formula  symmetry  case  functional  calculated energy gap [eV]  measured
orthorhombic Rb₂GeClBr₃  Immm  -  WC  1.15  -
tetragonal Fe₉Co₂Pd  P4/mmm  -  PBEsol+DMFT  0.00  -
tetragonal SrPd₂Pb₂  P4/nmm  at the lattice parameters of SrPd₂Sn₂  SCAN+rVV10  0.00  -
Cu5PdNi2  I4/mmm  -  HSE06  0.00  -
Zr2O  P-3m1  -  HSE06  0.00  -
trigonal Zr₃S₃Se₂Te  P3m1  +1.6% biaxial strain parallel to (0001)  sX-LDA  0.00  -
cubic HfFe₂Ge  Fm3̄m  -  r2SCAN  0.48  -
cubic Pb  Im3̄m  -  PBEsol  0.00  Pb (phase not stated): band gap 0 eV (a metal, no gap)